Calculated properties

[r²SCAN] GaAsP2, 2D form, -0.75% uniaxial strain along a shortest lattice vector (remark: doubtful): valence band maximum below the vacuum level = 5.74 eV
[GGA-PBE] ScMnCo (Amm2), +2% biaxial strain in the (100) plane (remark: doubtful): distance from Mn to its farthest first-shell neighbor = 2.548 Å, ε_⊥ (normal to the (100) plane) = -1.473 %
[TPSS] wurtzite boron nitride (remark: doubtful: it includes the strain energy of another functional's geometry): energy difference ΔE with respect to the P63/mmc phase = 71.48 meV/atom
[SevenNet-0+D3(BJ) (machine-learned potential)] orthorhombic silicon disulfide, +0.8% biaxial strain in the (001) plane: strain energy per atom = 0.256 meV/atom, mean in-plane stress (negative in compression) = 0.207 GPa
[HSE06@PBE] CaCN2 (calcium cyanamide) (R-3m): calculated bandgap energy = 4.74 eV
[DFT-LDA] ordered Si0.5Ge0.5 (P63/mmc) (remark: doubtful: it includes the strain energy of another functional's geometry): energy difference ΔE with respect to the R-3m phase = 272.8 meV/atom
[PBE0] cubic tin telluride: calculated bandgap energy = 0.87 eV; vs experiment: band gap = 0.3 eV (NaCl type)
[DFT-LDA] TaNbV3Mn (R3m) (remark: doubtful: it includes the strain energy of another functional's geometry): E_form = -0.16 eV/atom
[r²SCAN+D3(BJ)] LiGa2 (Fm-3m): lowest zone-centre optic mode frequency (negative when imaginary) = 116.2 cm^-1
[GGA-PBEsol] K2Na2OI2 (I4/mmm): calculated lowest direct band-gap energy E_dir = 1.406 eV
[r²SCAN] InLiO (P4/mmm), +0.8% biaxial strain in the (110) plane: density of states within about 0.2 eV of the Fermi energy = 0.119 states/eV per atom
[GGA-PBEsol] Al3P2As (P3m1): cell volume per atom = 21.3 Å³ per atom